Calculated properties

Crystal & Space group & System & Method & Phonon frequency at which cumulative κ_lat reaches 50% of the total [cm⁻¹] & Phonon frequency at which cumulative κ_lat reaches 90% of the total [cm⁻¹] \\
\hline
RbMgBO₃ & P2₁3, #198 & at 300 K & DFT-r2SCAN & 44 & 136 \\